*Ti(C2H5)I3 → *Ti(C2H4)I3 + *H on Al3Ti(110) (Al-terminated); RPBE//rev-vdW-DF2 (remark: further bonds break past the saddle); activation barrier from the adsorbed reactant: 0.81 eV
H/Si(001)-(2×1) with one subsurface P atom under the active site, reaction H* + H* → H2(g) (recombinative desorption) at the two atoms of one dimer (Si-H and Si-H), 2.36 nm² supercell; HSE06-D3(BJ)//r2SCAN+rVV10 (remark: r2SCAN+rVV10 missed its lab check on barriers; its electronic state is in doubt); activation barrier: 2.38 eV; reverse barrier (from the adsorbed products): 1.18 eV
amorphous InZnO_x (In/Zn = 1/3), H atom (neighbours Zn at 1.72 Å (which has 4 O), Zn at 2.02 Å (4 O), Zn at 2.02 Å (4 O); nearest O at 2.13 and 2.39 Å) with the most spin in its sphere at interstitial H (charge 0; as H on metal; nearest metals Zn at 1.7 Å, Zn at 2.0 Å, Zn at 2.0 Å, Zn at 2.7 Å and Zn at 3.1 Å); LAK on r2SCAN geometries (remark: a learned potential made the glass; the structure isn't a minimum in HSE06; this form is never the stable one in HSE06); isotropic ¹H hyperfine coupling: 706 MHz; principal ¹H hyperfine value (smallest in size): 703 MHz; principal ¹H hyperfine value (middle in size): 707 MHz; principal ¹H hyperfine value (largest in size): 708 MHz
an O vacancy in amorphous In-Ga-Zn oxide (In:Ga:Zn = 3:1:1), mean over O sites bonded to 1 In + 2 Zn; r²SCAN (remark: a learned potential made the glass; not checked against measurements); energy relative to the average O site (charge +2): -0.14 eV
Si2N2O (Cmc21), O on N's site next to a vacancy of Si, charge 0, spin 1/2, about C1 symmetry; DD-PBE0 on HSE06 geometries; net spin on all the N atoms: 0.91 electrons; net spin on all the O atoms: 0.05 electrons; net spin on all the Si atoms: 0.04 electrons
β-Si3N4(0001) with 6.0 NH2 and 6.0 NH per nm², C atom (in C2F3O2, which has no bond to the surface; bonded to 2 O and C) of reacted CF3COOH (split into C2F3O2 (with no bond to the surface) and H (on N)), coverage 0.67 per nm²; r2SCAN on r2SCAN+rVV10 geometries (remark: other products may be lower; less sure, as electrons probably drifted into a level that the hole pulls down); Bader charge of C (with the core hole, counting its charge): 0.62 e; adsorbate's gain of Bader electrons with the core hole (which overstates the charge transfer): 0.14
the reaction SiH3CH2CHCH2* → SiH2CH2CHCH2* + H* on Si-terminated MnP-type RhSi(011) (axes b < a < c); RPBE//rev-vdW-DF2 (remark: not checked against measurements); reaction energy (each species adsorbed separately): -0.76 eV
an N vacancy near the interface of Si3N4 on the polar faces of Al0.25Ga0.75N, 1.5 Å into the amorphous Si3N4 from interface 1, the metal face, (0001), of Al0.25Ga0.75N against Si3N4, total charge +2, reaction: H in the N vacancy → the vacancy + H on a nearby anion; HSE06 + transition-state theory with a kT/h prefactor (remark: one path at one site in one model; not checked against measurements); log10 of the zero-point-corrected forward rate per second (at 125 °C): -5.3; log10 of the zero-point-corrected forward rate per second (at 400 °C): 2.4; log10 of the zero-point-corrected reverse rate per second (at 125 °C): -15.1; log10 of the zero-point-corrected reverse rate per second (at 400 °C): -3.4
Ru(hfac) adsorbed on Ru(0001), hfac: hexafluoroacetylacetonate; rev-vdW-DF2; net Bader charge on the adsorbate: -1.00 e; work function change on adsorption (one adsorbate per 1.59 nm²): 0.05 eV; highest harmonic wavenumber of the adsorbate: 3045 cm-1
the gas-phase ion-pair formation e⁻ + InH3(NHMe2) → InH2(NHMe2)⁺ + H⁻ + e⁻; CCSD(T)//ωB97X-D3(BJ) (remark: not checked against measurements); thermochemical threshold energy at 0 K: 7.92 eV
amorphous oxide with a metal composition of In:Ga:Zn = 10:1:1, O atom (bonded to 4 In; 2.99 Å from the defect) at an O vacancy (charge +2; the missing O was bonded to 3 In and 1 Zn; nearest metals Zn at 2.3 Å, In at 2.3 Å, In at 2.4 Å, In at 2.7 Å and Zn at 3.1 Å); HSE06 on r2SCAN geometries (remark: such values missed their lab check; a learned potential made the glass); quadrupole coupling C_Q of ¹⁷O: 3.07 MHz
Al(CH3)2* + MoBr4* → Al(CH3)2Br* + MoBr3* on Mo(110); RPBE//rev-vdW-DF2 (remark: only an estimate, as no saddle converged; a reactant or product has no intact minimum); activation barrier from the separately adsorbed reactants: 1.01 eV